DFT-r2SCAN run on NbW₂ in #227, Hf substituting for Nb (HfNb), 1 out of 8 finished: substitution energy = -1.03 eV
DFT-HSE06 run on GeSi₃ (100) surface in #115, H-terminated 5.8 Å slab finished: calculated smallest direct gap = 2.079 eV
TASK run on MgCd₂S₂Se in #8 finished: calculated widest gap near the Fermi level = 3.120 eV, calculated gap between filled and empty levels = 3.120 eV
HISS run on La₄SbSe₂S (110) surface in #74, 12.2-Å-thick slab (remark: doubtful: it includes the strain energy of another functional's geometry) finished: surface energy = 0.52 J/m²
DFT-HSE06 run on SrSbO₂Cl (010) surface in #11, 4.2-Å-thick slab finished: calculated smallest direct gap = 3.931 eV
SevenNet-l3i5 (machine-learned potential) run on Co2AlGe2 in P-3m1, neutral Al vacancy, 30-atom cell, from the pure elements finished: formation energy = 1.60 eV
DFT-PBEsol run on MgCd₄Se₂Te₃ in #160 finished: volume = 31.5 Å³ per atom
PET-OMat-S (machine-learned potential) run on Cs₂NaTiBr₆ in #225 finished: formation energy = -1.68 eV per atom
PBEsol+DMFT run on WFeIr₂ in #123 finished: largest lasting moment of a d shell in the paramagnet = 0.343 μB, largest instantaneous moment of a d shell = 1.817 μB
DFT (LDA) run on Au₃Zn (112̄0) surface in #187, 4.4-Å-thick slab finished: density of states within about 0.2 eV of the Fermi level = 0.346 states/eV per atom
DFT-PBEsol run on BeCu₂Cl₄ in #121, neutral Be-on-Cu antisite (BeCu), 35-atom supercell, referenced to the pure elements finished: formation energy = 0.97 eV
HSEsol run on ZnSe in P42/mnm, (001) surface, 12.0 Å film finished: ionization energy = 6.36 eV; vs expt.: ZnSe (F-43m): ionisation energy = 6.7 eV (approximate value)
DFT-r2SCAN run on Ti₃Ga₅ in #47, neutral Ga-on-Ti antisite (GaTi) (next to 10 Ga and 2 Ti), 32-atom host supercell finished: mean outward shift of the defect site's first shell of neighbours = 0.000 Å, largest shift of a host atom = 0.100 Å
r2SCAN+D3(BJ) run on RhPt2Zn in R-3m, (10-10) surface, 7.9 Å film (remark: doubtful: it includes the strain energy of another functional's geometry) finished: surface energy = 2.35 J/m²
DFT-HSE06 run on K₄OBr₂ in #139 finished: lattice constant a = 5.180 Å, lattice constant c = 16.63 Å, density = 2.472 g/cm³, mean distance to the nearest neighbour = 2.792 Å, shortest distance between two atoms = 2.556 Å; vs expt.: a = 5.145, c = 16.527 Å (anti-K2NiF4 type)
DFT-PBEsol run on Ni₅Al₃ in #65 finished: volume = 11.3 Å³ per atom
DFT-PBEsol run on Y₂FeIr₄P₃ in #115, Ni substituting for Fe (NiFe), 1 out of 4 finished: substitution energy = -0.14 eV
HISS run on TiCo₂NiSi₂ in #31 finished: density of states within about 0.4 eV of the Fermi level = 0.381 states/eV per atom
N12 run on Sn₂S₃Te, Bi substituting for Sn (BiSn) (next to 4 S and 2 Te) in a sheet, 1 out of 12 (remark: doubtful) finished: net spin moment of the cell = 0.467 μB, largest spin moment on one atom = 0.050 μB
DFT (LDA) run on V₄W₅ (110) surface in #139, 13.0-Å-thick slab finished: density of states within about 0.2 eV of the Fermi level = 0.795 states/eV per atom
DFT-r2SCAN run on HfZr2AuN in P4/mmm finished: volume = 17.3 Å³ per atom
DFT-HSE06 run on Fe₃Sn (101̄0) surface in #194, 9.3-Å-thick slab finished: density of states within about 0.2 eV of the Fermi level = 0.266 states/eV per atom, spin polarisation near the Fermi level = -27.87 %, largest spin moment on one atom = 3.044 μB
DFT-PBEsol run on MgFeRhPt in F-43m, neutral Mg-on-Fe antisite, 32-atom cell finished: density of states within about 0.4 eV of the Fermi level = 0.745 states/eV per atom, spin polarisation near the Fermi level = -69.96 %, net spin moment of the cell = 28.93 μB, largest spin moment on one atom = 3.244 μB
MS1 run on Zr₂TiGe₂ in #127 (remark: doubtful: it includes the strain energy of another functional's geometry) finished: formation energy = -0.85 eV per atom